Calculated properties

* HfTiTc [I4mm], no spin: r2SCAN bulk modulus B0 150 GPa
* rhombohedral Cd₁₂InNTe₁₅Zn₃ [R3m, No. 160]: HSEsol V/N 31.2 A^3/atom
* triclinic ordered BiVW₀.₅Mo₀.₅O₇ [P-1, No. 2], (001)-oriented surface: band alignment in G0W0 (on r2SCAN's bands) E_vac − E_VBM at the G0W0 level 10.03 eV, EA (G0W0, most stable surface) 6.80 eV
* La2Y3Ni10Rh2 [Imm2]: PBEsol bulk modulus B0 126 GPa
* Sc2N [R-3m]: r2SCAN density 3.60 g/cm³, formation energy with respect to competing phases 49 meV per atom, cohesion energy 5.70 eV atom⁻¹, DOS at the Fermi level 0.74 per eV per atom
* zincblende SZn [F-43m, No. 216]: the study of doping limits (r2SCAN, against HSE06's band edges) E_pin(p-type) − E_VBM -0.36 eV, n-type pinning energy below the CBM 0.12 eV
* hexagonal Ag₃₅Sr [P-6m2, No. 187], (11-20)-oriented surface: r2SCAN surface energy per unit area 0.86 J m-2
* cubic AlPt₃ [Pm-3m, No. 221]: r2SCAN density 17.29 g/cm³, formation energy with respect to competing phases 18 meV per atom, cohesion energy 5.86 eV atom⁻¹, DOS at the Fermi level 0.69 per eV per atom; vs observed: AlPt3 (phase not stated): density = 17.453 g/cm³ (X-ray)
* orthorhombic NaO₃Pa [Pnma, No. 62]: HSE06 calculated direct gap Eg^dir 5.08 eV, calculated band gap including spin-orbit coupling 4.47 eV
* orthorhombic CuSc [Pnma, No. 62]: r2SCAN bulk modulus B0 90 GPa
* Mg2SnSe4 [Cmmm]: r2SCAN+rVV10 V/N 23.3 A^3/atom
* Pd3Pt3SnSi2 [P-6], (11-21) surface: RPBE RPBE-calculated adsorption energy E_ads for CO -1.30 eV